Computed values

## diffusion of the pair of substitutional Cl and a vacancy on N sites along the (11-22) twin boundary in WC-type TaN
DFT (PBEsol) results
remark: not checked against measurements; not relaxed in its magnetic state
ΔE_seg (reference: same defect in bulk TaN, negative = segregation favored): -5.01 eV